Computed values

Within r²SCAN, the YSi/Si(110) contact, with interfacial Pd is found to have an interface energy of 0.539 J/m².

Within r²SCAN, the TiSi/GaAs(110) contact is found to have an interface energy of 1.16 J/m².